| formula | space group | system | method | result |
|---|---|---|---|---|
| RuSc$_3$C$_4$ | Immm, No. 71 | (001) face | r2SCAN+rVV10 | specific surface energy 2.1 J m⁻² |
| cubic zirconium oxide sulfide | - | start: r²SCAN | G0W0 from r2SCAN | minimum direct G0W0 band gap (r2SCAN starting point) 4.51 eV; minimum direct gap minus fundamental gap from G0W0 on top of r2SCAN 0.69 eV |
| V$_5$Se$_2$ | I4/mmm, No. 139 | - | r2SCAN+rVV10 | mean atomic volume 16 Å3/atom |
| Heusler GaZrNi$_2$ | Fm-3m, No. 225 | - | RPA on RPBE's orbitals, for r2SCAN's lowest face | surface energy γ (RPA) 1.87 J m⁻² |